DFT results

Crystal	Case	Functional	Remark	Mean ICOHP of the intact back bonds to Cu, O before the modification (surface Cu bonded to 1 Cl of the added atoms) [eV]	Mean ICOHP of the intact back bonds to Cu, O after the modification (surface Cu bonded to 1 Cl of the added atoms) [eV]
initially bare Cu2O(111) with 7.3 O per nm² removed and 2 Cl put in place of each	lateral cell area of 1.24 nm²	r²SCAN+rVV10	a rebuilt layer, which a real surface needn't reach; from a provisional projection	-0.99	-0.93